initially bare MgO(100), with O replaced by 2 Cl at 0.7 per nm², recoil ejection of Mg from the surface, out-of-plane outward kick to Mg, surface bonds 4 Mg-O and 1 Mg-Cl, 2.45 Å below the highest atom, 1.41 nm² cell, T 0 K / HSE06 on r²SCAN geometries (remark: not checked against measurements) / unrelaxed removal energy of neutral Mg (all atoms fixed) 10.59 eV
[Cd(C2H8N2)2(H2O)2]²⁺ complex in water, octahedral, singlet, ligand bound by 4 amine N; ligand, in any protonation state: ethylenediamine / B3LYP-D4/C-PCM with 12 explicit outer waters / Cd–N(ligand amine) distance (mean) 2.368 Å / mean Cd–O(water) bond distance 2.433 Å / total number of HBs donated to the outer solvating waters 6 / total number of HBs accepted from the outer solvating waters 2
ZnInGaO4 (R3m), Er substituting for Zn, ordered model, q = +1, n_def = 1×10²⁰ cm⁻³, without phonon-carrier scattering / PBEsol (partly with r²SCAN force constants) + T-matrix and Boltzmann transport (remark: the same calculation in r2SCAN missed its lab check on dopants that give free carriers; the defect's scattering is probably a little low; the real, disordered material conducts heat much less well) / average phonon-defect relaxation rate 1/τ at 0.5 THz, force-constant change only 0.037 ns⁻¹ / average phonon-defect relaxation rate 1/τ at 1 THz, force-constant change only 0.60 ns⁻¹ / average phonon-defect relaxation rate 1/τ at 1.5 THz, force-constant change only 4.5 ns⁻¹
OH-terminated bixbyite Y2O3(111) with a bridging OH density of 3.1 nm⁻², C atom (in C2H3O2; bonded to 2 O and C) of reacted acetic acid (split into C2H3O2 (on Y) and H (on O)), surface coverage 0.52 nm⁻² / HSE06 ΔSCF on r²SCAN+rVV10 geometries (remark: not checked against measurements; other products may be lower; less sure, as electrons probably drifted into a level that the hole pulls down) / C 1s core-level shift (CLS) from the line of C with bonds to 2 O and to C in gas-phase AcOH -2.40 eV
β-Si3N4(10-10) surface with NH2 and NH densities of 4.5 and 4.5 per nm², after 0.8 HCl per nm² were adsorbed, removal of one surface atom as NH3(g), in-plane supercell area: 1.32 nm2 / rev-vdW-DF2//r²SCAN+rVV10 (remark: not checked against measurements; an upper bound) / lowest removal energy found among the sites, with any ligands supplied by the surface 1.39 eV
I41/amd TiO2 (anatase) as a freestanding (110) slab 12 cation layers thick, double-sided H2O adsorption, 3 per side per 25 Å² cell / HSE06 on r²SCAN+rVV10 geometries (remark: the same calculation in r2SCAN+rVV10 missed its lab check) / surface energy (mean of both faces, relative to the crystal and free H2O at 0 K) -0.5 J m-2 / adsorption energy per H2O relative to the bare film (negative if favorable) -0.938 eV
β-Ga2O3 (C2/m), Fe on Ga's site next to Zr on Ga's site, charge +1, spin 5/2, on the Ga site with 6 O at a mean 2.00 Å and the Ga site with 6 O at a mean 2.00 Å, about C1 symmetry, nucleus: Zr with 6 O at 2.01 to 2.17 Å, part of the defect, 3.13 Å from the atom with the most spin / r²SCAN on HSE06 geometries (remark: hardly checked against measurements for such a metal; the isotropic part is numerically unsure by about 3 MHz; the isotropic part lacks core polarization; in a test radical the isotropic part was over 25% off the all-electron value) / a_iso(⁹¹Zr) -1.36 MHz
rocksalt MgO/CaO (111) superlattice, single R-3m domain at 0 K, 3 then 1 cation planes repeated, cell clamped at its stress-free dimensions, pseudocubic axes c ≥ b ≥ a / r²SCAN+rVV10 with PBEsol's Born charges and ε∞ (remark: not checked against measurements; r2SCAN+rVV10 misses the rise in permittivity seen in real (Be,Mg)O films) / ε_r (E ⊥ layers, between ±1 MV/cm) 11.4 / field-induced out-of-plane polarization at 1 MV/cm 0.92 μC/cm² / stored energy density U at 1 MV/cm along the stacking direction 0.46 J/cm³
NbN (P-6m2), Ir on Nb's site / PBEsol on r²SCAN geometries (remark: not checked against measurements) / Ir impurity formation energy, referenced to bulk Ir and bulk Nb 4.59 eV
polar orthorhombic (Pca21) ZrO2 with Ti on 12.5% of the cation sites, (111) layer, -2% biaxial strain, one quasi-random Zr28Ti4O64 structure, lowest polarization-inversion path found with no constraint on the path, 32 formula units / r²SCAN+rVV10 / V_TS per cation 32.53 Å3 / computed E_g (at the transition state) 3.4 eV
ordered PbZr0.5Ti0.5O3 (R3m), Re substituting for Zr / r²SCAN with HSE06 band edges (remark: spin-orbit coupling matters here, and is left out; less sure for a partly filled d or f shell; a charge may not be stable; the host's gap is unsure) / triple donor level (3+/2+) above E_v 1.91 eV / triple donor level (3+/2+) below E_c 1.97 eV / double donor level (2+/+) above E_v 2.11 eV / double donor level (2+/+) below E_c 1.77 eV / donor level (+/0) above E_v 2.17 eV / donor level (+/0) below E_c 1.71 eV
amorphous oxide of Ga and Zn in the atomic ratio 1:1, Ga atom (bonded to 4 O; 3.36 Å from the defect) at interstitial H (charge -1; as a hydroxyl; nearest metals Ga at 2.5 Å, Zn at 2.6 Å, Zn at 2.8 Å, Zn at 2.8 Å and Ga at 3.1 Å) / r2SCAN meta-GGA (remark: not checked against measurements; a learned potential made the glass; metals trap two of the electrons; includes a lasting rearrangement of the glass; without the cell's charged background, about 0.2 eV higher per unit of positive charge; with the core hole its sign may differ) / initial-state Ga 1s binding energy relative to the average for gallium in the defect-free film -0.12 eV / initial-state Ga 1s core-level shift (CLS) from the same atom's binding energy in the pristine structure -0.20 eV
reaction MoO2Br2(g) + 3/2 Si2Cl6(g) + 13/2 H2(g) → MoSi2(s) + SiBr2(g) + 9 HCl(g) + 2 H2O(g) / rev-vdW-DF2 (remark: this method missed its lab check, putting depositions too far uphill) / reaction energy without zero-point or thermal corrections 5.72 eV / free energy change of the reaction at 200 °C, 1 bar of each gas 3.64 eV / free energy change of the reaction at 300 °C, 1 bar of each gas 3.15 eV / free energy change of the reaction at 400 °C, 1 bar of each gas 2.67 eV
Rh (Fm-3m), step along [001] on the (110) surface, unreconstructed, one layer high, from the vicinal (430) surface with terraces 9.3 Å wide / r²SCAN+rVV10 on rescaled PBEsol geometries (remark: this method missed its lab check; not converged with the slab's thickness or the k-mesh; run without spin, though a magnetic state lies lower) / ledge formation energy per edge repeat unit 293 meV / E_step per unit length 77.2 meV/Å
CaF2 (Fm-3m), cleavage on the (100) plane, fluorite-type structure, a cut that shares one atomic plane's atoms between the two sides, with F outermost on both sides / r2SCAN meta-GGA (remark: this cut was chosen for its relaxed work, and a flat one may break fewer bonds) / decohesion energy without relaxation at a separation of 0.15 Å beyond the equilibrium interplanar spacing 0.076 J m-2 / decohesion energy without relaxation at a separation of 0.3 Å beyond the equilibrium interplanar spacing 0.268 J m-2 / decohesion energy without relaxation at a separation of 0.45 Å beyond the equilibrium interplanar spacing 0.523 J m-2 / decohesion energy without relaxation at a separation of 0.6 Å beyond the equilibrium interplanar spacing 0.805 J m-2 / decohesion energy without relaxation at a separation of 0.8 Å beyond the equilibrium interplanar spacing 1.175 J m-2 / decohesion energy without relaxation at a separation of 1.05 Å beyond the equilibrium interplanar spacing 1.581 J m-2
amorphous Ga-Zn oxide (Ga:Zn = 1:2), O atom (bonded to 2 Ga and 2 Zn; 3.82 Å from the defect) at an O vacancy holding one H (charge -1; as H on metal; the missing O was bonded to 4 Zn; nearest metals Zn at 1.7 Å, Zn at 2.0 Å, Zn at 2.3 Å, Zn at 2.7 Å and Zn at 3.3 Å) / HSE06 on r²SCAN geometries (remark: such values missed their lab check; a learned potential made the glass; it may ionize in a larger cell; metals trap two of the electrons, and in HSE06 such forms are almost never as stable as charge +1; includes a lasting rearrangement of the glass) / electric quadrupole coupling constant C_Q of the O-17 nucleus 3.15 MHz
2×1-reconstructed Si(100) slab with both atoms of every dimer singly F-terminated, N atom (bonded to 2 C and Sn, and to Si of the surface) of intact adsorbed Sn(NMe2)4, surface coverage 0.85 nm⁻² / PBEsol ΔSCF on r²SCAN+rVV10 geometries (remark: its lab check passed, but had no case like this; at best metastable, as a reacted form is lower) / E_B(N 1s) (adsorbate-free surface E_vac = 0, calibrated to one experimental line) 405.40 eV
gaseous PCl2(NEt2), name: dichloro(diethylamino)phosphine / G0W0@ωB97X-D3(BJ)//ωB97X-D3(BJ) / binding energy of occupied level 13 counted down from the HOMO, degenerate levels counted once 16.7 eV / binding energy of occupied level 14 counted down from the HOMO, degenerate levels counted once 16.8 eV / binding energy of occupied level 15 counted down from the HOMO, degenerate levels counted once 18.5 eV
Sn diffusion along the coincidence interface of Cu(111) with bcc Ta(110), 14:10 surface unit cells, twist angle 10.2°, in-plane strain in Ta of 3.1% and -2.7% / RPBE (remark: the same calculation in r2SCAN missed its lab check; an idealized interface) / energy of the segregated solute minus that at its most stable site in bulk Cu -0.45 eV
CH3C(O)CC(CH3)O adsorbed on the Co/Si-terminated CoSi2(110) surface / r²SCAN+rVV10//rev-vdW-DF2 (remark: the same calculation in rev-vdW-DF2 missed its lab check; the surface itself rearranges) / formation energy taking CH4(g), H2O(g) and H2(g) as reference states 4.54 eV
clean C54-TiSi2(001) slab, surface Ti atom (bonded to H and 7 Si, and to Si of the adsorbate; level with the adsorbate-free surface's top heavy atom) beside intact adsorbed SiH2(NHtBu)2, surface coverage 0.64 nm⁻² / RPBE ΔSCF on r²SCAN+rVV10 geometries (remark: its lab check passed, but had no case like this; the thin slab distorts; the surface is metastable, as it has a lower form; its calibration, in a metal, may not carry over; at best metastable, as a reacted form is lower) / BE(Ti 2p3/2) relative to the Fermi edge with single-line experimental calibration 453.84 eV
initially bare NiAl(110), after adsorbing 8.7 N per nm², 0.92 nm² cell / rev-vdW-DF2//r²SCAN+rVV10 (remark: a rebuilt layer, which a real surface needn't reach; r2SCAN+rVV10 missed its lab check on level shifts) / work function Φ 4.18 eV / work function change upon surface modification -0.71 eV
4H-SiC (P6_3mc), interstitial O atom adjacent to Ti substituting for Si, ground-state configuration in each charge state / DD-r²SCAN (remark: not checked against measurements) / donor level (+/0) above E_v 0.30 eV / linear pressure coefficient of ε(+1/0) − E_VBM 5 meV/GPa / pressure coefficient of the depth of the (+1/0) charge transition level below the conduction band edge -2 meV/GPa
amorphous oxide with a metal composition of In:Ga:Zn = 3:1:2, In atom (bonded to 5 O and 1 H; to 6 O without the defect; 2.08 Å from the defect) at an O vacancy holding two H (charge +2; as one H on metal and a hydroxyl; the missing O was bonded to 1 In and 2 Zn; nearest metals Zn at 1.9 Å, Zn at 2.0 Å, In at 2.1 Å, In at 3.3 Å and Ga at 3.4 Å) / r2SCAN meta-GGA (remark: not checked against measurements; a learned potential made the glass; without the cell's charged background, about 0.2 eV higher per unit of positive charge; with the core hole its sign may differ) / initial-state In 1s binding energy relative to the average for indium in the defect-free film 0.66 eV / initial-state In 1s core-level shift (CLS) from the same atom's binding energy in the pristine structure 0.75 eV